DFT results

## HfZrCN (space group R3m), (10$\bar{1}$4) slab
r2SCAN results
surface energy σ: 1.67 J/m2

## SnGe$_2$O$_6$ (space group P4$_2$/mnm), (110) slab
r2SCAN+rVV10 results
surface energy σ: 1.38 J/m2

## La$_3$Al$_2$ (space group Imm2), (013) slab
r2SCAN results
surface energy σ: 0.94 J/m2

## Y$_5$SiS$_4$ (space group I4/m), (001) slab
r2SCAN results
surface energy σ: 0.73 J/m2

## La$_2$Cu$_4$Zn$_5$ (space group Fmmm), (010) slab
r2SCAN results
surface energy σ: 1.13 J/m2

## CaSbO$_2$Cl (space group Cmcm), (010) slab
r2SCAN+rVV10 results
surface energy σ: 0.56 J/m2

## Zn$_2$Te$_3$O$_8$ (space group C2/c), (201) slab
r2SCAN results
surface energy σ: 0.40 J/m2

## HoRh$_3$Ge$_7$ (space group R$\bar{3}$c), (01$\bar{1}$8) slab
r2SCAN+rVV10 results
surface energy σ: 1.52 J/m2